Calculated properties

* Pd5CdSb [P4/mmm]: r2SCAN energy of formation -0.40 eV per atom
* Pt5B2(1 0 0) slab [C2/c]: r2SCAN work function 5.46 eV
* Zr2AlC MAX phase [P63/mmc], compare: mixture: LDA volume in LDA 16.66 Å³ per atom, formation energy in LDA -0.703 eV per atom
* cristobalite-type BAsO4: first-order quasi-harmonic phonons in HSE06 (with r2SCAN's k-mesh correction) highest thermal expansion in any direction at 300 K by HSE06 7.4 10⁻⁶/K
* orthorhombic inverse perovskite Ca3GeO [Pnma]: r2SCAN lattice thermal conductivity along a at 300 K by the Boltzmann equation in r2SCAN 2.91 W/(m K), lattice thermal conductivity along b at 300 K by the Boltzmann equation in r2SCAN 2.66 W/(m K), lattice thermal conductivity along c at 300 K by the Boltzmann equation in r2SCAN 2.98 W/(m K), free path beyond which half of the heat is carried at 300 K by the Boltzmann equation in r2SCAN 3.5 nm, mean lattice thermal conductivity with one isotope of each element at 300 K by the Boltzmann equation in r2SCAN 2.91 W/(m K), share of the heat-carrying phonons' scattering that is by four-phonon collisions at 300 K by the Boltzmann equation in r2SCAN 15.2 %
* wurtzite-kesterite Ag2ZnSiS4: Slack's formula on r2SCAN+rVV10's elastic constants lattice thermal conductivity at 300 K by Slack's formula 0.693 W/(m K)
* Y3Th2 [R-3m]: r2SCAN, from the optical spectrum plasma energy of the free electrons 3.75 eV
* BaCaBi [I4/mmm]: r2SCAN+rVV10 density 5.50 g/cm³, energy above competing phases -56 meV/atom, cohesive energy 3.38 eV/atom, states at Fermi level 0.13 per eV per atom
* CaZnTeS [P3m1]: r2SCAN density 3.70 g/cm³, energy above competing phases 164 meV/atom, cohesive energy 3.55 eV/atom
* Mo2C [P-31m]: r2SCAN resistivity at 300 K of a square wire 8 nm wide in r2SCAN, with any correction for spin-orbit coupling 58.9 μΩ cm, Drude lifetime of the electrons at 300 K in r2SCAN, with any correction for spin-orbit coupling 4.6 fs, phonon-limited resistivity at 77 K by Ziman's formula in r2SCAN, with any correction for spin-orbit coupling 6.62 μΩ cm, plasma energy in r2SCAN, with any correction for spin-orbit coupling 4.69 eV, rise of the phonon-limited resistivity with temperature at 300 K 0.391 % per K, ratio of the highest to the lowest resistivity by direction in r2SCAN, with any correction for spin-orbit coupling 1.03
* NiSiO3 [C2/c]: Boltzmann equation in the hybrid HSE06 (remark: without scattering by spins) ratio of the best direction's lattice thermal conductivity to the worst's at 300 K by the Boltzmann equation in HSE06 2.41, lattice thermal conductivity in its worst direction at 300 K by the Boltzmann equation in HSE06 3.30 W/(m K), mean lattice thermal conductivity in HSE06 at 300 K 5.08 W/(m K)
* Ag2ZnSiSe4 [Pc]: r2SCAN net moment 0.00 μB per atom
* HfAg3 [P4/mmm]: r2SCAN+D4, for the best-conducting or the mean polarisation (remark: above a zero of ε1 at 3.30 eV that is too damped to count) energy of the lowest plasmon for the best-conducting or the mean polarisation 11.01 eV
* two-layer pseudowollastonite (CaSiO3) [C2/c]: Boltzmann equation in r2SCAN mean width of the phonons, as a share of their frequency, in r2SCAN at 300 K 8.2 %
* MgGa2SiN4 [Pmn21]: r2SCAN Debye mean of the sound speeds 5.44 km/s, highest sound speed in any direction 8.94 km/s, lowest sound speed in any direction 4.51 km/s, acoustic impedance of a polycrystal 40.1 MRayl, least lattice thermal conductivity at 300 K by Cahill's model 1.49 W/(m K)
* ordered Sr0.25Ca0.75O [C2/m]: r2SCAN+U net moment 0.00 μB per atom
* Ba2CaWO6(1 0 0) slab [I4/m]: r2SCAN+rVV10 ionization potential 5.36 eV
* MnCu3 [Pm-3m]: r2SCAN+DMFT at 600 K with a fixed double counting, paramagnetic, with an assumed rate for phonons resistivity at 600 K by DMFT 86 μΩ cm, paramagnet's Seebeck coefficient at 600 K by DMFT 43 μV/K
* CrCo3As4 [Pm]: r2SCAN density 7.76 g/cm³, cohesive energy 3.84 eV/atom
* Ac5Pd2O12 [C2/m]: HSE06 calculated least direct gap 0.25 eV
* ordered GaTe0.25Se0.75 [P63mc]: an optimally tuned hybrid (PBE-based, with a spin-orbit correction) calculated excess of the least direct gap over the band gap, by the optimally tuned hybrid 0.00 eV
* Bi2InS4 [R-3m]: r2SCAN+rVV10 width of the hyperbolic range of photon energy 0.05 eV, chroma C* 2, lightness L* 67, redness a* 1, yellowness b* -2, least plasma energy over polarisations 1.50 eV
* MnFeGaO4 [Imma]: r2SCAN+U density 5.30 g/cm³, energy above competing phases 8 meV/atom
* β-Ga2O3 [C2/m], temperature: 300: Boltzmann equation in PBEsol mean lattice thermal conductivity at 300 K by the Boltzmann equation in PBEsol 16.24 W/(m K), lattice thermal conductivity in its worst direction at 300 K by the Boltzmann equation in PBEsol 12.36 W/(m K), ratio of the best direction's lattice thermal conductivity to the worst's at 300 K by the Boltzmann equation in PBEsol 1.69, mean width of the phonons, as a share of their frequency, at 300 K by the Boltzmann equation in PBEsol 1.38 %, share of the lattice thermal conductivity that is tunnelling between modes at 300 K by the Boltzmann equation in PBEsol 1.89 % [experiment: thermal conductivity 0.2 W/(cm K) (β)]